Simulation summary

With r2SCAN+rVV10, we obtain for C₁₅H₁₇F₂NO (P1̄, triclinic) an electron effective mass of 3.70 m_e.
With r2SCAN+rVV10, we obtain for Ag1 F1 O4 (C2/m, monoclinic) a distance to the next valence band of its spin of 0.78 eV.
Calculations on Ge2 K2 Na4 O7 (P2₁, monoclinic) with r²SCAN yield an electron effective mass of 0.44 m_e.
With r²SCAN, we obtain for Eu2 O6 Sb1 Sc1 (Fm3̄m, cubic) a magnetisation of 1.25 T.
Calculations on C₁₂H₁₇N₃O₂S (Pc, monoclinic) with r2SCAN+rVV10 yield a nearest neighbours (H–O) of 1.00 Å, a nearest neighbours (H–N) of 1.02 Å, a nearest neighbours (C–H) of 1.08 Å, a nearest neighbours (C–N) of 1.28 Å, a nearest neighbours (C–O) of 1.35 Å and a nearest neighbours (C–C) of 1.38 Å.
Calculations on Sc2 Se1 (P6₃/mmc, hexagonal) with r²SCAN yield a states at the Fermi level per eV per atom of its element (Sc 3d) of 0.87 and a states at the Fermi level per eV per atom of its element (Se 4p) of 0.055.
With r²SCAN, we obtain for K1 La1 O2 (R3̄m, rhombohedral) an electron effective mass of 0.85 m_e.
Calculations on C8H6ClF3N2O4 (P-1) with r2SCAN+rVV10 yield an electrons per atom (filled shells, N 2p) of 3.6, a band centre from the valence band top (filled shells, N 2p) of -6.76 eV, an electrons per atom (filled shells, Cl 3p) of 1.4, a band centre from the valence band top (filled shells, Cl 3p) of -8.08 eV, an electrons per atom (filled shells, F 2p) of 5.1 and a band centre from the valence band top (filled shells, F 2p) of -6.29 eV.
Calculations on Al3 Ca3 Ga2 (P6₃/mmc, hexagonal) with r²SCAN yield a reflectance (450 nm) of 55 %, a reflectance (550 nm) of 59 %, a reflectance (633 nm) of 54 % and a reflectance (650 nm) of 54 %.
Calculations on Mn1 Nb1 Pt6 (P4/mmm, tetragonal) with r²SCAN yield an electrons per atom (filled shells, Nb 4d) of 4.0, a band centre from the Fermi level (filled shells, Nb 4d) of -3.95 eV, an electrons per atom (filled shells, Mn 3d) of 5.4, a band centre from the Fermi level (filled shells, Mn 3d) of -3.04 eV, an electrons per atom (filled shells, Pt 5d) of 9.0 and a band centre from the Fermi level (filled shells, Pt 5d) of -3.70 eV.
With r²SCAN, we obtain for Au1 Zn2 Zr1 (Cmcm, orthorhombic) a quadrupole coupling size (Zn) of 4.30 MHz and a highest NQR line (Zn) of 1.27 MHz.
With r²SCAN, we obtain for Ga4 Ni1 Rh3 Sr2 (P4̄m2, tetragonal) an interband ε2 (0.5 eV) of 72, an interband ε2 (0.75 eV) of 62, an interband ε2 (1 eV) of 45, an interband ε2 (1.25 eV) of 33, an interband ε2 (1.5 eV) of 24 and an interband ε2 (2 eV) of 15.
With r2SCAN+U+rVV10, we obtain for Br4 Mn1 (P2/c, monoclinic) a site moments (Mn) of 3.63 μB.
Calculations on Sc10Si3Sb3 (P-62m) with r²SCAN yield a mean Bader charge (Sc) of 1.30 e, a mean Bader charge (Si) of -2.30 e and a mean Bader charge (Sb) of -2.05 e.
Calculations on La2InSn8 (P4/mmm) with r²SCAN yield an absorption of a small sphere in water (400 to 700 nm) of 12 μm²/μm³ and an absorption of a small sphere in water (700 to 1350 nm) of 2.7 μm²/μm³.
Calculations on La5 Mg1 (P4/mmm, tetragonal) with r²SCAN yield an interband ε2 (0.5 eV) of 63, an interband ε2 (0.75 eV) of 46, an interband ε2 (1 eV) of 46, an interband ε2 (1.25 eV) of 38, an interband ε2 (1.5 eV) of 31 and an interband ε2 (2 eV) of 21.